First-principles data

Formula; Symmetry; Functional; Directionally averaged hole effective mass (harmonic mean) [m₀]
BaSrAg2Te2F2; P4mm; r2SCAN-L; 0.569
SnHfO3; R3m; DFT-r2SCAN; 0.895